Computed values

Calculations on B2 RuAl in Pm-3m with LAK yield an electronic density of states near the Fermi level (within about 0.2 eV) of 0.774 states/eV per atom and an average electron speed at the Fermi level of 5.698 10⁵ m/s.